We ran RPBE on a (110)-oriented surface of LiMgPdSn-type TiFeCoAl (remark: on (110), next to Al, Co, Fe and Ti) and found that its energy of N2's fragments side by side in RPBE is -2.06 eV.
We ran RPBE on a (001)-oriented surface of La6Fe9Al5 (I4/mcm) (remark: on (001), next to Al and La) and found that its energy of N2's fragments side by side in RPBE is -3.77 eV.
We ran RPBE on a (103)-oriented surface of Mn4FeAl5 (P4/mmm) (remark: on (103), next to Al and Mn) and found that its energy of N2's fragments side by side in RPBE is -1.09 eV.
We ran RPBE on a (0001)-oriented surface of Ti6GaSi (P-6m2) (remark: on the Ti3Si side of (0001), next to Si and Ti) and found that its energy of N2's fragments side by side in RPBE is -3.88 eV.
We ran RPBE on a (0001)-oriented surface of Mn2GaC MAX phase (remark: on the Mn side of (0001), next to Mn) and found that its energy of N2's fragments side by side in RPBE is 0.97 eV.
When a (111)-oriented surface of MnFeAl12 (Amm2) is calculated with RPBE (remark: on the first side of (111), next to Al), the energy of N2's fragments side by side in RPBE is -1.26 eV.
When a (001)-oriented surface of MgPdIn3 (C2/m) is calculated with RPBE (remark: on (001), next to In and Mg), the energy of N2's fragments side by side in RPBE is 1.75 eV.
When the (221) surface of Ti3Zn2N (P4132) is calculated with RPBE (remark: on the Zn side of (221), next to Ti), the energy of N2's fragments side by side in RPBE is -3.92 eV.